Computed values

With HSE06 hybrid DFT, we obtain for a substitutional Os impurity at the Si site (Os(Si)) in beta-Si₃N₄ (charge -1, spin 1/2, about Cs symmetry, nucleus: Si with 4 N at 1.68 to 1.76 Å, 2.97 Å from the atom with the most spin, mean of 2 alike) an atomic spin population (Voronoi partitioning) of 0.009 electrons, an atomic s spin population ρs (PAW sphere) of 0.003 electrons, a site-projected net spin of p character (PAW sphere) of 0.002 electrons and a Nd↑ − Nd↓ in the atom's PAW sphere of 0.001 electrons.
With ωB97M-V//ωB97X-D3(BJ), we obtain for the exchange reaction Al(CH₃)₂Cl(g) + SiH(CH₃)₃(g) → AlH(CH₃)₂(g) + SiCl(CH₃)₃(g) an Eckart tunneling coefficient of the highest-lying transition state at 100 °C of 1, an Eckart tunneling coefficient of the highest-lying transition state at 200 °C of 1, an Eckart tunneling coefficient of the highest-lying transition state at 300 °C of 1 and an Eckart tunneling coefficient of the highest-lying transition state at 400 °C of 1.
Calculations on an O atom (bonded to 1 In and 2 Zn; 2.94 Å from the defect) at an O vacancy with one H 3.9 Å away (charge -1; as H on metal; the missing O was bonded to 1 In and 3 Zn; the metals nearest to the vacant site are Zn at 1.5 Å, Zn at 1.7 Å, Zn at 1.8 Å, Zn at 2.6 Å and Zn at 2.9 Å) in amorphous In-Zn-O with In:Zn = 1:3 with HSE06 on r²SCAN geometries (remark: such values missed their lab check; a learned potential made the glass; metals trap two of the electrons, and in HSE06 such forms are almost never as stable as charge +1) yield an oxygen-17 quadrupolar coupling C_Q of 5.33 MHz.
Calculations on a B atom (bonded to 3 Cl, and to N of the surface) of intact adsorbed BCl3 on TiN(111), with a full layer of NH in the places of the next N (coverage 1.08 per nm²) with PBEsol ΔSCF on r²SCAN+rVV10 geometries (remark: its lab check passed, but had no case like this; an idealized termination) yield a BE(B 1s) relative to the Fermi edge with single-line experimental calibration of 192.51 eV.
With r²SCAN+rVV10, we obtain for an N atom (in a molecule with no bond to the surface; bonded to 2 C and Ta; N-C 1.44 to 1.45 Å, N-Ta 2.03 Å; one of 4 alike) of intact adsorbed Ta(NMe2)5 on hydroxyl-terminated α-Al₂O₃(0001) at a bridging OH coverage of 15.3 nm⁻² (coverage 0.73 per nm²) a vertical position with respect to the top non-H surface atom prior to adsorption of 4.1 Å.
With PBEsol ΔSCF on r²SCAN+rVV10 geometries, we obtain for a C atom (in CH3Cl3W; bonded to 3 H and W) of the adsorbed product of the step O-WCl4* + AlMe3 → O-WMeCl3* + AlMe2Cl (earlier: WCl5 binds at O-H and loses Cl as HCl) on α-cristobalite SiO2(101) with 4.9 single silanols per nm² (coverage 0.61 per nm²) (remark: its lab check passed, but had no case like this; the product may have lower forms) a C 1s core ionization energy (relative to the vacuum level of the surface with no adsorbate, calibrated using one experimental peak) of 289.49 eV.
With r²SCAN with HSE06 band edges, we obtain for a substitutional Ir impurity at the Ga site (Ir(Ga)) in ordered Ga₀.₈₇₅Al₀.₁₂₅As in F4̄3m, cubic (an ordered alloy, on the 4a site with 4 As neighbours at a mean 2.46 Å) (remark: a charge may not be stable) a highest thermodynamically stable charge state of 2 e.
With G0W0@ωB97X-D3(BJ)//ωB97X-D3(BJ), we obtain for gaseous GeCl(NH2)2 (name: diamidochlorogermanium) (remark: not checked against measurements) an IE of occupied level 13, numbered from the top with degenerate levels merged of 17.1 eV, an IE of occupied level 14, numbered from the top with degenerate levels merged of 17.5 eV, an IE of occupied level 15, numbered from the top with degenerate levels merged of 17.9 eV, an IE of occupied level 16, numbered from the top with degenerate levels merged of 24.5 eV, an IE of occupied level 17, numbered from the top with degenerate levels merged of 26.6 eV and an IE of occupied level 18, numbered from the top with degenerate levels merged of 27.2 eV.